| compound | space group | system | method | remark | DOS near E_F (about ±0.2 eV) [states/eV per atom] | average Fermi velocity [10⁵ m/s] | strain energy [meV/atom] | uniaxial stress (tension positive) [GPa] |
|---|---|---|---|---|---|---|---|---|
| TiS2 | P-3m1 | -2.4% uniaxial strain along [1-100] | GFN1-xTB (tight binding) | doubtful: it relaxed to a cell whose proportions differ from the given one's by over 8% | 0.330 | 1.029 | 2.766 | -2.403 |